Computed values

r²SCAN+rVV10 predicts that Au$_{3}$Ag$_{4}$ in C2/m, monoclinic has an atomic volume of 17.4 Å^3/atom.
r2SCAN meta-GGA predicts that Si substituting for Mn in Cu2Sb-type MnAlGe in P4/nmm (1 in 8) has a substitutional energy of 1.72 eV.
mTASK predicts that Sb substituting for Se (site 3 of 4) in Li2ZnGeSe4 in Pc (1 in 16) has a net μ$_{spin}$ per cell of 1 Bohr magnetons and a largest on-site spin moment of 0.370 Bohr magnetons.
BEEF-vdW predicts that Hg$_{2}$Zn$_{3}$S$_{3}$Se$_{2}$ in R3m, rhombohedral has a calculated ε(lowest unoccupied) − ε(highest occupied) of 0.048 eV.
vdW-DF-cx gives the (101) Pd$_{4}$Ni surface in I4/mmm, tetragonal (t$_{film}$ = 8.1 Å) a surface energy per unit area of 2.34 J/m2.
r2SCAN meta-GGA predicts that AgAlTe$_{2}$ in P$\bar{4}$m2, tetragonal has an elastic tensor component C$_{44}$ of 21.55 GPa, a Poisson's ratio (Voigt–Reuss–Hill average) of 0.342, an aggregate compressional wave velocity V$_{P}$ of 3.656 km/s, a shear sound speed (polycrystalline) of 1.791 km/s and a Debye temperature from elastic wave velocities of 191.4 K.
HSE06 hybrid DFT gives V$_\text{P}^{0}$ (next to 1 Nb and 5 Ta) in ordered Ta$_{0.75}$Nb$_{0.25}$P in Imm2, orthorhombic (32-atom supercell, referenced to the pure elements) (remark: doubtful: it includes the strain energy of another functional's geometry) a formation energy of 4.70 eV.
r2SCAN meta-GGA predicts that the (111) Ti$_{2}$Rh$_{6}$B surface in Fm$\bar{3}$m, cubic (t$_{film}$ = 13.5 Å) has a ⟨d$_{NN}$⟩ of 2.165 Å, a slab thickness d between the centres of the outermost atoms of 11.28 Å and a minimum distance between any two atoms of 2.003 Å.
r²SCAN+SOC predicts that V$_\text{Cu}^{0}$ in PdCuIn$_{4}$ in I422, tetragonal (24-atom supercell, referenced to the pure elements) has a formation energy of 0.47 eV.
SevenNet-0+D3(BJ) (machine-learned potential) gives a two-dimensional structure of Bi$_{2}$Sb$_{2}$S$_{3}$Se$_{3}$ in Pmc2$_{1}$, orthorhombic (2-layer stack) an energy of cleavage of 0.59 J/m2.
TM gives the (100) Mg$_{8}$In$_{3}$ surface in C2/m, monoclinic (t$_{film}$ = 14.4 Å) a vacuum work function of 3.66 eV.
HSE06 hybrid DFT gives Y$_\text{W}$ in WAs$_{2}$ in C2/m, monoclinic (1 of 12 replaced) a substitutional energy of -1.34 eV.